Simulation summary

According to r2SCAN, natisite-type lithium titanosilicate has a ρ_calc of 3.11 g cm⁻³, an energy above the convex hull of competing phases of -16 meV per atom and a cohesive energy of 5.92 eV atom⁻¹.